InGaP₂(001)–RuB₂ interface by r²SCAN with HSE06 band edges (remark: this method failed its lab check) → Schottky barrier Φ_n 0.90 eV, Schottky barrier Φ_p 0.84 eV